Simulation summary

Formula & Space group & System & Theory & Remark & Result & experimental value \\
\hline
half-Heusler TiCoAs & - & - & DFT-PBE & doubtful & low-frequency dielectric constant 30.2 & - \\
In3GaAs4 & Amm2 & neutral As vacancy (next to 2 Ga and 2 In), 32-atom cell & DFT-PBEsol & - & average nearest-neighbor outward relaxation at the defect site -0.037 Å; largest atomic shift in the host crystal 0.553 Å & - \\
InGaAlN3 & P3m1, trigonal & neutral Al_Ga defect (site 1 of 2), 36-atom cell & DFT (r2SCAN) & - & computed max. energy gap near E_F 1.169 eV; computed highest occupied to lowest unoccupied eigenvalue gap 1.169 eV & - \\
SrCaF4 & R-3m, rhombohedral & In_Ca defect, under -1.5% of biaxial strain in the (0001) plane ({111} on the underlying cubic axes), 1 in 4 & PBEsol+D3(BJ) & - & total magnetization of the cell 1 μ_B; highest spin moment of any atom 0.482 μ_B & - \\
K3Mo2O7I & P6_3/mmc, hexagonal & vanadium substitutional on Mo, 1 in 4 & revPBE & doubtful: it includes the strain energy of another functional's geometry & substitutional energy 0.51 eV & - \\
CoFe & Pm-3m, cubic & - & DFT (LDA) & - & density of states N(E) averaged over approximately E_F ± 0.2 eV 0.816 states/eV per atom; spin polarization near the Fermi level -66.48 %; highest spin moment of any atom 2.641 μ_B & ordered moment = 3 μB (CuZn type, for Fe, ordered state) \\
α-cristobalite silicon dioxide & P4_12_12, tetragonal & - & PBE0@PBE & - & computed max. energy gap near E_F 8.028 eV; computed highest occupied to lowest unoccupied eigenvalue gap 8.028 eV & SiO2 (phase not stated): band gap = 9.1 eV (298 K) \\
TiNi3Al2 & P-3m1, trigonal & (11-20) face, 8.2 Å film & DFT-PBE & - & density of states N(E) averaged over approximately E_F ± 0.2 eV 0.584 states/eV per atom & - \\